{"formula": "WSnSr2O6", "sg": "P2_1, monoclinic", "xc": "r²SCAN", "calculated density [g/cm^3]": 6.44, "ΔE vs. competing phases [meV/atom]": 120, "energy of cohesion [eV atom⁻¹]": 5.74}
{"formula": "Mg3GeO5", "sg": "C2/m", "xc": "r²SCAN", "calculated density [g/cm^3]": 4.05, "ΔE vs. competing phases [meV/atom]": 44, "energy of cohesion [eV atom⁻¹]": 5.19}
{"formula": "TiRuO4", "sg": "P-421m", "xc": "r2SCAN+U", "calculated density [g/cm^3]": 5.59, "ΔE vs. competing phases [meV/atom]": 41}
{"formula": "La3TiO6", "sg": "F-43m", "xc": "r2SCAN+U", "calculated density [g/cm^3]": 4.66, "ΔE vs. competing phases [meV/atom]": 353, "total DOS at the Fermi energy [per eV per atom]": 0.64}
{"formula": "CuPd5V4", "sg": "P4/m, tetragonal", "xc": "PBEsol", "calculated density [g/cm^3]": 9.81, "ΔE vs. competing phases [meV/atom]": 59, "total DOS at the Fermi energy [per eV per atom]": 1.01}
{"formula": "Al2BiSe5", "sg": "P1, triclinic", "xc": "r2SCAN+rVV10", "calculated density [g/cm^3]": 4.97, "ΔE vs. competing phases [meV/atom]": 47, "energy of cohesion [eV atom⁻¹]": 3.66}
{"formula": "CdTeS3", "sg": "P2_1/c, monoclinic", "xc": "r²SCAN", "calculated density [g/cm^3]": 4.18, "energy of cohesion [eV atom⁻¹]": 2.70}
{"formula": "Co3AsP", "sg": "Amm2, orthorhombic", "xc": "r2SCAN+rVV10", "calculated density [g/cm^3]": 7.53, "ΔE vs. competing phases [meV/atom]": 54, "energy of cohesion [eV atom⁻¹]": 4.63, "total DOS at the Fermi energy [per eV per atom]": 0.34}
{"formula": "B20 NiSi", "xc": "r²SCAN", "calculated density [g/cm^3]": 6.49, "ΔE vs. competing phases [meV/atom]": 108, "energy of cohesion [eV atom⁻¹]": 5.01, "total DOS at the Fermi energy [per eV per atom]": 0.31, "experiment": "NiSi (Pnma): density 5.99 g/cm³"}
{"formula": "BiTa3", "sg": "Pm-3n, cubic", "xc": "r2SCAN+rVV10", "calculated density [g/cm^3]": 16.51, "energy of cohesion [eV atom⁻¹]": 6.73, "total DOS at the Fermi energy [per eV per atom]": 0.30}
{"formula": "Co4B2H", "sg": "I-42m, tetragonal", "xc": "r²SCAN", "calculated density [g/cm^3]": 7.97, "ΔE vs. competing phases [meV/atom]": 109, "energy of cohesion [eV atom⁻¹]": 4.86, "total DOS at the Fermi energy [per eV per atom]": 0.43}
{"formula": "Ru2AuAgSe5", "sg": "Pca2_1, orthorhombic", "xc": "r2SCAN+rVV10", "calculated density [g/cm^3]": 8.91, "ΔE vs. competing phases [meV/atom]": 64, "energy of cohesion [eV atom⁻¹]": 4.10}
{"formula": "Ti4O3N", "sg": "Pm-3m, cubic", "xc": "r²SCAN", "calculated density [g/cm^3]": 5.44, "ΔE vs. competing phases [meV/atom]": 207, "energy of cohesion [eV atom⁻¹]": 6.39, "total DOS at the Fermi energy [per eV per atom]": 0.58}
{"formula": "AgGeF3", "sg": "Pa-3", "xc": "r²SCAN", "calculated density [g/cm^3]": 4.79, "ΔE vs. competing phases [meV/atom]": 56, "energy of cohesion [eV atom⁻¹]": 3.77}
{"formula": "Zn3LiPN4", "sg": "P-43m, cubic", "xc": "r²SCAN", "calculated density [g/cm^3]": 5.41, "ΔE vs. competing phases [meV/atom]": 227, "energy of cohesion [eV atom⁻¹]": 3.44}
{"formula": "VMnI4", "sg": "Fdd2, orthorhombic", "xc": "r2SCAN+U+rVV10", "calculated density [g/cm^3]": 5.21, "ΔE vs. competing phases [meV/atom]": 74}
{"formula": "Ti4Tl2O9", "sg": "C2/m, monoclinic", "xc": "r2SCAN+rVV10", "calculated density [g/cm^3]": 6.03, "ΔE vs. competing phases [meV/atom]": 3, "energy of cohesion [eV atom⁻¹]": 6.21}
{"formula": "OsTiScO6", "sg": "P312, trigonal", "xc": "r2SCAN+U", "calculated density [g/cm^3]": 6.24, "ΔE vs. competing phases [meV/atom]": 24}
{"formula": "NbZrO4", "sg": "C2/m, monoclinic", "xc": "r²SCAN", "calculated density [g/cm^3]": 5.80, "ΔE vs. competing phases [meV/atom]": 66, "energy of cohesion [eV atom⁻¹]": 7.12}
{"formula": "Ga4Si", "sg": "P6_3/mmc, hexagonal", "xc": "r²SCAN", "calculated density [g/cm^3]": 4.87, "ΔE vs. competing phases [meV/atom]": 149, "energy of cohesion [eV atom⁻¹]": 3.06, "total DOS at the Fermi energy [per eV per atom]": 0.28}
{"formula": "Re5B7", "sg": "P-6m2, hexagonal", "case": "no spin", "xc": "r²SCAN", "calculated density [g/cm^3]": 14.18, "energy of cohesion [eV atom⁻¹]": 7.15, "total DOS at the Fermi energy [per eV per atom]": 0.323}
{"formula": "MnCs4Cl6", "sg": "R-3c, rhombohedral", "xc": "r2SCAN+U+rVV10", "calculated density [g/cm^3]": 3.50, "ΔE vs. competing phases [meV/atom]": 19}
{"formula": "Fr2CsScF6", "sg": "Fm-3m", "xc": "r²SCAN", "calculated density [g/cm^3]": 5.40, "ΔE vs. competing phases [meV/atom]": -5}
{"formula": "TaMo2C2", "sg": "P63cm", "xc": "r²SCAN", "calculated density [g/cm^3]": 11.04, "ΔE vs. competing phases [meV/atom]": 25, "energy of cohesion [eV atom⁻¹]": 7.22, "total DOS at the Fermi energy [per eV per atom]": 0.47}